DFT results

Compound, Symmetry, System, Functional, Remark, Result
gaseous Co(SiCl3)(CO)3, -, -, PW6B95-D3(BJ)//ωB97X-D3(BJ), -, energy of the triplet relative to the singlet 20.1 kJ/mol
AlN, -, "Si–Sc defect pair (Si_Al–Sc_Al), charge 0, spin 1/2, about C1 symmetry, nucleus: Si with 4 N at 1.71 to 1.79 Å, part of the defect, 3.18 Å from the atom with the most spin", DD-PBE0 on HSE06 geometries, -, net spin on the atom (in its Voronoi cell) 0.015 electrons
amorphous ternary oxide containing indium and zinc in a mole ratio of 5 to 1, -, "In atom (bonded to 5 O; to 4 O without the defect; 2.58 Å from the defect) at interstitial H (charge -1; as a hydroxyl; nearest metals Zn at 2.5 Å, In at 2.6 Å, In at 2.9 Å, In at 2.9 Å and In at 3.0 Å)", LAK on r2SCAN geometries, "such values missed their lab check, which had only other elements; a learned potential made the glass; it may ionize in a larger cell; metals trap two of the electrons, and in HSE06 such forms are almost never as stable as charge +1", quadrupole coupling C_Q of ¹¹⁵In 80 MHz
TaN, P-62m, "ε-phase structure, in tension along [10-10], other stresses relaxed", RPBE, -, true tensile stress (at 1% tensile strain) 4.08 GPa; true tensile stress (at 2.5% tensile strain) 9.87 GPa; true tensile stress (at 5% tensile strain) 18.7 GPa; true tensile stress (at 7.5% tensile strain) 26.2 GPa; true tensile stress (at 10% tensile strain) 32.7 GPa; true tensile stress (at 12.5% tensile strain) 37.8 GPa